Computed values

Task: estimate the r2SCAN+rVV10 and r2SCAN result for Zn3TeSe2 in Cc.
Answer: elastic stiffness constant C44 24.5 GPa, elastic stiffness constant C55 24.3 GPa, elastic stiffness constant C66 31.6 GPa, elastic stiffness constant C15 10.0 GPa, elastic stiffness constant C25 -10.0 GPa and elastic stiffness constant C35 -0.2 GPa

Q: What does r2SCAN give for Ca4Al2Si2O11 in C2?
A: The elastic stiffness constant C46 is -21.4 GPa.

Q: What does r2SCAN+rVV10 and r2SCAN give for La3InSe6 in Cmc2_1?
A: The elastic stiffness constant C11 is 94.1 GPa, the elastic stiffness constant C12 is 32.3 GPa, the elastic stiffness constant C13 is 37.0 GPa, the elastic stiffness constant C22 is 78.9 GPa, the elastic stiffness constant C23 is 31.1 GPa and the elastic stiffness constant C33 is 96.2 GPa.

Q: What does r2SCAN give for Y4O4S3 in Amm2?
A: The elastic stiffness constant C44 is 49.2 GPa, the elastic stiffness constant C55 is 22.4 GPa and the elastic stiffness constant C66 is 66.9 GPa.

Task: estimate the r2SCAN result for irarsite (IrAsS) in P2_13.
Answer: elastic stiffness constant C11 401 GPa, elastic stiffness constant C12 73.2 GPa and elastic stiffness constant C44 101 GPa

Task: estimate the r2SCAN+rVV10 and r2SCAN result for ordered Mg0.25Cd0.75S in P-43m.
Answer: elastic stiffness constant C11 74.6 GPa, elastic stiffness constant C12 56.5 GPa and elastic stiffness constant C44 25.9 GPa

Q: What does r2SCAN+rVV10 and r2SCAN give for AgMg2InSe4 in Cm?
A: The elastic stiffness constant C46 is -0.1 GPa.

Q: What does r2SCAN+U and HSE06 give for Sr3HfV2O9 in C2?
A: The elastic stiffness constant C44 is 103 GPa, the elastic stiffness constant C55 is 105 GPa, the elastic stiffness constant C66 is 100 GPa, the elastic stiffness constant C15 is -2.6 GPa, the elastic stiffness constant C25 is 11.9 GPa and the elastic stiffness constant C35 is 4.8 GPa.

Task: estimate the r2SCAN result for LiVO2(TeO3) in P212121.
Answer: elastic stiffness constant C44 31.5 GPa, elastic stiffness constant C55 41.4 GPa and elastic stiffness constant C66 30.1 GPa

Q: What does r2SCAN give for MgSiAsP in Cc?
A: The elastic stiffness constant C44 is 51.8 GPa, the elastic stiffness constant C55 is 51.9 GPa, the elastic stiffness constant C66 is 33.9 GPa, the elastic stiffness constant C15 is -0.1 GPa, the elastic stiffness constant C25 is -0.1 GPa and the elastic stiffness constant C35 is -1.2 GPa.

Q: What does r2SCAN give for ordered Mg0.2Zn0.8S in P3m1?
A: The elastic stiffness constant C11 is 118 GPa, the elastic stiffness constant C12 is 55.9 GPa, the elastic stiffness constant C13 is 44.4 GPa, the elastic stiffness constant C33 is 140 GPa, the elastic stiffness constant C44 is 24.9 GPa and the elastic stiffness constant C14 is -0.4 GPa.

Task: estimate the r2SCAN result for BaAgB3S6 in Cc.
Answer: elastic stiffness constant C44 5.7 GPa, elastic stiffness constant C55 5.8 GPa, elastic stiffness constant C66 18.4 GPa, elastic stiffness constant C15 7.4 GPa, elastic stiffness constant C25 1.7 GPa and elastic stiffness constant C35 -0.4 GPa

Task: estimate the r2SCAN result for SrBiO2(NO3) in Cm.
Answer: elastic stiffness constant C11 116 GPa, elastic stiffness constant C12 26.5 GPa, elastic stiffness constant C13 23.0 GPa, elastic stiffness constant C22 62.0 GPa, elastic stiffness constant C23 33.7 GPa and elastic stiffness constant C33 99.6 GPa

Q: What does r2SCAN give for tantalum pentoxide in Cm?
A: The elastic stiffness constant C44 is 69.8 GPa, the elastic stiffness constant C55 is 85.2 GPa, the elastic stiffness constant C66 is 63.4 GPa, the elastic stiffness constant C15 is -28.7 GPa, the elastic stiffness constant C25 is 20.8 GPa and the elastic stiffness constant C35 is -37.7 GPa.

Task: estimate the r2SCAN result for Rb2LiAsO4 in Cmc2_1.
Answer: elastic stiffness constant C11 90.0 GPa, elastic stiffness constant C12 21.5 GPa, elastic stiffness constant C13 18.2 GPa, elastic stiffness constant C22 54.3 GPa, elastic stiffness constant C23 28.1 GPa and elastic stiffness constant C33 75.3 GPa